Calculated properties

(Zn, Si)-codoped w-AlN with Zn on 16.7% and Si on 16.7% of cation sites, (0001) film at -2% biaxial strain, one quasi-random Al32Zn8Si8N48 cell / DFT-PBEsol (remark: not checked against measurements) / lattice constant a 3.043 Å / lattice constant c 5.064 Å
rutile TiO2 with 4 Al for Ti and 2 O vacancies in 8 formula units, lowest arrangement found, stress-free, space group P1, the ideal rutile cell's axes a ≤ b / DFT-PBEsol (remark: not checked against measurements; the rutile cell is probably only metastable) / lattice constant a 4.494 Å / lattice constant b 4.522 Å / lattice constant c 2.938 Å / volume per formula unit 29.85 Å³ / largest deviation of a cell angle from 90° 0.6 degrees